Computed values

C on O's site next to Y on Hf's site in monoclinic HfO2 (P21/c) (charge +2, spin 1/2, on the O site with 3 Hf at a mean 2.08 Å, about C1 symmetry, nucleus: Hf with 7 O at 2.09 to 2.20 Å, 2.92 Å from the atom with the most spin) was studied in DD-PBE0 on HSE06 geometries (remark: the isotropic part lacks core polarization), where its isotropic ¹⁷⁷Hf hyperfine coupling a equals 20.4 MHz and its axial ¹⁷⁷Hf hyperfine coupling b (A∥ = a + 2b) equals 2.17 MHz.
The complex formed by substitutional lanthanum on the hafnium site and substitutional lanthanum on the zirconium site in HfZrO4 (Pc, monoclinic) (polar orthorhombic phase, Hf and Zr in alternate (001) planes, charge -1, spin 1/2, about C1 symmetry, nucleus: Hf with 7 O at 1.99 to 2.23 Å, 2.21 Å from the atom with the most spin) was studied in r2SCAN on HSE06 geometries (remark: this charge is never the stable one; the defect's images may have set the spin's place; the isotropic part lacks core polarization), where its isotropic ¹⁷⁷Hf hyperfine coupling a equals -22.4 MHz and its axial ¹⁷⁷Hf hyperfine coupling b (A∥ = a + 2b) equals -0.70 MHz.